Computed values

At the DFT-r2SCAN level, Mo-site Mn at the symmetric tilt grain boundary with (112) boundary plane and [1-10] tilt axis in C11b MoSi2 (one solute atom per 0.82 nm²) (remark: not checked against measurements) shows an E_seg,min (from a substitutional site in bulk MoSi2, negative if bound) of -0.23 eV.
According to DFT-PBEsol, Al substituting for Si at the coincidence interface of tetragonal MoSi2(110) with Ti-terminated TiN(111) (one solute atom per 0.71 nm², matched at 4:9 surface cells, rotated by 0.1°, TiN strained by 0.9% and 0.6%) (remark: not checked against measurements; an idealized interface, with no sites tried inside the TiN) has an E_seg,min (from a substitutional site in bulk MoSi2, negative if bound) of -0.01 eV.
According to DFT-PBEsol, S substituting for Mo at the coincidence interface of tetragonal MoSi2(110) with β-Si3N4(0001) (one solute atom per 0.53 nm², matched at 3:1 surface cells, rotated by 29.9°, Si3N4 strained by 3.1% and 2.8%) (remark: not checked against measurements; an idealized interface, with no sites tried inside the Si3N4) has an E_seg,min (from a substitutional site in bulk MoSi2, negative if bound) of -4.45 eV.
At the DFT-r2SCAN level, S substituting for Si at the tetragonal MoSi2(110)/N-terminated WC-type TaN(0001) coincidence interface (substituting for Si 1.1 Å from the interface plane, one solute atom per 0.71 nm², matched at 4:9 surface cells, rotated by 0.1°, TaN strained by 2.8% and 2.5%) (remark: not checked against measurements; an idealized interface, with no sites tried inside the TaN; the solute relaxes over 1 Å off that site) shows a segregation energy from substitutional solution in the MoSi2 bulk (negative when the solute is bound) of -1.03 eV.